DFT results

According to rev-vdW-DF2, h-BN (P63/mmc) has a cell parameter a of 2.510 angstrom, a c of 6.548 angstrom, a ρ of 2.307 g cm⁻³, a mean nearest-neighbor separation of 1.449 angstrom, a shortest B nearest-neighbour distance of 1.449 angstrom and a longest center-to-vertex distance in the B coordination polyhedron of 1.449 angstrom. Measurements on it find a = 2.504, c = 6.661 Å (hexagonal (layered)) and a density of 2.25 g/cm³ (hexagonal, theoretical).
According to r²SCAN, BaPtSb (P-6m2) has a lowest Γ-point phonon frequency excluding acoustic modes (imaginary reported as negative) of 55.12 cm-1.
At the SevenNet-l3i5 (machine-learned potential) level, FePtNi (P3m1) (+2% biaxial strain in the (0001) plane) shows a volume per atom of 13.0 Å3/atom.
At the GGA-PBEsol level, ordered HgS0.5Te0.5 (P6_3mc, No. 186) (remark: without LO-TO splitting) shows a top zone-centre optical mode of 253 cm-1.
At the GGA-PBEsol level, ordered ZnS0.75Se0.25 (P3m1, No. 156) (-1% axial strain in the [11-20] direction) shows an electron effective mass m* of 0.15 mₑ.
According to GGA-PBE, β-pyrochlore CsOs2O6 has a DOS within ~0.4 eV of EF of 0.603 states/eV per atom.
At the GGA-PBEsol level, Cu2PdSn (P21/m) (-0.5% biaxial strain in the (001) plane) shows a DOS within ~0.2 eV of EF of 0.355 states/eV per atom, an energy difference ΔE with respect to the unstrained lattice of 0.410 meV/atom and a mean in-plane stress σ∥ (positive = tensile) of -0.856 GPa.
At the HSE level, YSc2InN4 (R-3m, No. 166) shows a calculated lowest direct bandgap of 2.680 eV.
At the HSE06@PBE level, Ba2NF (P-3m1, No. 164) shows a calculated energy band gap of 2.61 eV.
According to MACE-MPA-0 (machine-learned potential), AlBP2 (R3m, No. 160) has a volume per atom of 16.1 Å3/atom.
At the PET-MAD-S 1.6 (machine-learned potential) level, SnSi3C4 (Pmm2) shows a formation energy per atom of 0.01 eV per atom.
According to PBE+U, Ba3TiMn2O9 (Cmm2, No. 35) has a formation energy per atom of -2.77 eV per atom.
At the GGA-PBE level, HfZr2SnS8 (C2/m) (+3% biaxial strain in the (001) plane) shows a cell parameter a of 13.15 angstrom, a b lattice parameter of 7.632 angstrom, a c of 7.431 angstrom, a ρ of 4.049 g cm⁻³, a mean nearest-neighbor separation of 2.588 angstrom and a shortest Sn nearest-neighbour distance of 2.607 angstrom.
At the GGA-PBE level, V8Al2C3N3 (P3m1) shows a formation energy per atom of -0.75 eV per atom.
According to WC, InNaO (P4/mmm, No. 123) (remark: doubtful: it includes the strain energy of another functional's geometry) has a formation energy per atom of -0.98 eV per atom.
According to GGA-PBE, TaNb6N7 (P-6m2, No. 187) (+1.2% (0001) biaxial strain) has a (0001) out-of-plane strain of -0.394 %.
According to PET-OMat-S (machine-learned potential), Ti2Ru4IrAl3 (P4mm, No. 99) has a volume per atom of 14.0 Å3/atom.
At the r²SCAN+D3(BJ) level, WSSe (P-6m2, No. 187) shows a volume per atom of 19.2 Å3/atom.
At the SevenNet-0 (machine-learned potential) level, K2TaSbO6 (Fm-3m) shows a lowest Γ-point phonon frequency excluding acoustic modes (imaginary reported as negative) of 130.5 cm-1.
At the HSE06@PBE level, Li3AsO4 (Pmn21) (-1.2% uniaxial strain along [001]) shows a calculated lowest direct bandgap of 6.245 eV.
According to r²SCAN0, LaY3N4 (Cmmm, No. 65) has a calculated energy band gap of 2.01 eV.
According to MACE-MPA-0 (machine-learned potential), Fe2Co2PtNi (Amm2, No. 38) (remark: without LO-TO splitting) has a top zone-centre optical mode of 264 cm-1.
According to PET-MAD-S 1.6 (machine-learned potential), ordered ZnS0.75Te0.25 (Cm, No. 8) has a bulk modulus of 66 GPa.
At the GGA-PBE level, ordered Sn0.125Si0.375Ge0.5 (Amm2, No. 38) (shear strain of +3.6% between the [100] and [001] directions) shows an energy difference ΔE with respect to the unstrained lattice of 5.023 meV/atom and a τ_shear of 1.870 GPa.